| Crystal | System | Functional | Remark | Result |
|---|---|---|---|---|
| distorted cubic TaN(100) without adsorbates | C atom (bonded to 3 H and C; one of 2 alike) of intact adsorbed Ru(EtCp)2, at a coverage of 0.65/nm² | r2SCAN ΔSCF on r2SCAN+rVV10 geometries | its lab check passed, but had no case like this; the thin slab distorts; the surface is metastable, as it has a lower form; a lower magnetic state wasn't used; partly dissociated, with a bond stretched by over 18%; the slab is probably too thin, so it may be 0.4 eV off; a bond of the surface opens; the hole is probably overscreened in this small cell; a charge-transfer final state, so the main line may lie higher | core-level C 1s binding energy (from the Fermi level, calibrated to one measured line) 285.97 eV |
| hydroxylated (0001) surface of wurtzite ZnO with 5.6 bridging OH groups per nm² | C atom (in C4H10Al; bonded to 2 H, C and Al; C-C 1.54 Å, C-Al 1.97 Å) of reacted AlEt3 (split into C4H10Al (on O) and C2H5 (on Zn)), at a coverage of 0.92/nm² | HSE06 ΔSCF on r2SCAN+rVV10 geometries | its lab check passed, but had no case like this; the slab has an unscreened polarization field; the slab's own field lowers the top's lines by roughly 0.2 eV against the substrate's; other products may be lower | core-level C 1s binding energy (from the vacuum level of the adsorbate-free surface, calibrated to one measured line) 286.69 eV |
| (111) surface of iridium with 25% of its fcc hollows occupied by oxygen in a 2×2 superstructure | C atom (bonded to H and 2 C, and to O of the surface) of intact adsorbed CpH, at a coverage of 0.98/nm² | RPBE ΔSCF on r2SCAN+rVV10 geometries | its lab check passed, but had no case like this; a bond of the surface opens | core-level C 1s binding energy (from the Fermi level, calibrated to one measured line) 285.37 eV |
| AlN(101̄0) with one NH₂ on each surface Al atom and one H on each surface N atom | C atom (bonded to 3 H and Ga; C-Ga 1.98 Å) of intact adsorbed GaMe3, at a coverage of 1.08/nm² | HSE06 ΔSCF on r2SCAN+rVV10 geometries | its lab check passed, but had no case like this | core-level C 1s binding energy (from the vacuum level of the adsorbate-free surface, calibrated to one measured line) 287.40 eV |
| fluorinated monoclinic HfO2(001), with 7.6 bridging F per nm² | C atom (bonded to O and 2 C, and to O of the surface) of intact adsorbed hexafluoroacetylacetone (enol), coverage 0.95 per nm² | HSE06 ΔSCF on r2SCAN+rVV10 geometries | its lab check passed, but had no case like this; one of several forms of this termination; the surface is metastable, as it has a lower form; at best metastable, as a reacted form is lower | core-level C 1s binding energy (from the vacuum level of the adsorbate-free surface, calibrated to one measured line) 294.95 eV |
| low-cristobalite SiO₂ (101) facet terminated by single silanols at 4.9/nm² | C atom (bonded to 3 H and In; one of 2 alike) of intact adsorbed InMe2Cl, at a coverage of 0.61/nm² | HSE06 ΔSCF on r2SCAN+rVV10 geometries | its lab check passed, but had no case like this | core-level C 1s binding energy (from the vacuum level of the adsorbate-free surface, calibrated to one measured line) 289.40 eV |
| bare Ru(0001) | C atom (in C7H9Ru; bonded to H, 2 C and Ru; one of 4 alike) of the adsorbed product of the step Ru(EtCp)2 → Ru(EtCp)* + EtCp*, coverage 0.99 per nm² | PBEsol ΔSCF on r2SCAN+rVV10 geometries | its lab check passed, but had no case like this; the product may have lower forms | core-level C 1s binding energy (from the Fermi level, calibrated to one measured line) 284.45 eV |
| pristine monoclinic ZrO₂(1̄11) | C atom (bonded to 3 H and C; one of 4 alike) of intact adsorbed Si(OEt)4, at a coverage of 0.75/nm² | HSE06 ΔSCF on r2SCAN+rVV10 geometries | its lab check passed, but had no case like this | core-level C 1s binding energy (from the vacuum level of the adsorbate-free surface, calibrated to one measured line) 290.28 eV |
| Ge(100)(2×1) with 0.5 ML OH and 0.5 ML H paired on each dimer, with OH confined to one side of the row | C atom (in C4H10AlO; bonded to H, O and 2 C) of the adsorbed product of the step O-H* + AlMe2(OiPr) → O-AlMe(OiPr)* + CH4, at a coverage of 0.78/nm² | r2SCAN ΔSCF on r2SCAN+rVV10 geometries | its lab check passed, but had no case like this; the product may have lower forms | core-level C 1s binding energy (from the vacuum level of the adsorbate-free surface, calibrated to one measured line) 290.61 eV |
| (0001)-oriented β-Si₃N₄ with surface concentrations of 6.0 × 10¹⁴ NH₂/cm² and 6.0 × 10¹⁴ NH/cm² | C atom (in C4H13N2Si; bonded to 3 H and C; one of 3 alike) of the adsorbed product of the step N-SiH2(NHtBu)* + NH2 → N-SiH(NH2)(NHtBu)* + H (earlier: SiH2(NHtBu)2 binds at N-H and loses NHtBu as tBuNH2), at a coverage of 0.67/nm² | HSE06 ΔSCF on r2SCAN+rVV10 geometries | its lab check passed, but had no case like this; the product may have lower forms | core-level C 1s binding energy (from the vacuum level of the adsorbate-free surface, calibrated to one measured line) 289.12 eV |
| Cu₂O(111) (clean surface) | C atom (bonded to 2 H and 2 C; one of 2 alike) of intact adsorbed Ru(EtCp)2, at a coverage of 0.81/nm² | HSE06 ΔSCF on r2SCAN+rVV10 geometries | its lab check passed, but had no case like this; another termination may be more stable; the surface is metastable, as it has a lower form | core-level C 1s binding energy (from the vacuum level of the adsorbate-free surface, calibrated to one measured line) 290.38 eV |
| bare Mo(110) | C atom (in C14H20HfO; bonded to 3 H and Hf, and to 2 Mo of the surface) of reacted Hf(MeCp)2Me(OMe) (rearranged), coverage 0.65 per nm² | PBEsol ΔSCF on r2SCAN+rVV10 geometries | its lab check passed, but had no case like this; other products may be lower | core-level C 1s binding energy (from the Fermi level, calibrated to one measured line) 284.02 eV |